Formula & Space group & Case & Method & Remark & Result \\
\hline
NbRh3 & Pm-3m & Al substituting for Rh, 4.17% Al & HSEsol & - & average DOS within approximately ±0.4 eV of the Fermi level 0.383 states/eV per atom \\
In7Te & Fm-3m & In_{i}⁰ center, supercell of 32 atoms & r2SCAN+SOC & - & average DOS within approximately ±0.4 eV of the Fermi level 0.416 states/eV per atom \\
NbTi3O8 & C2/m & neutral Ti vacancy (site 2 of 2), 36-atom cell, from the pure elements & GGA-PBEsol & - & formation enthalpy 7.11 eV \\
bismuth pyrotitanate (Bi2Ti2O7) & C2/m & - & SevenNet-0 (machine-learned potential) & without LO-TO splitting & maximum zone-center phonon frequency (no LO-TO splitting) 771 cm⁻¹ \\